First-principles data

r2SCAN+rVV10 gives SnSe₂(0001) (P-3m1)/Ag₂ZnSiS₄(010) (Pc) a work of separation of 0.304 J/m², a shortest distance across of 2.81 Å and an interface dipole of -0.307 eV.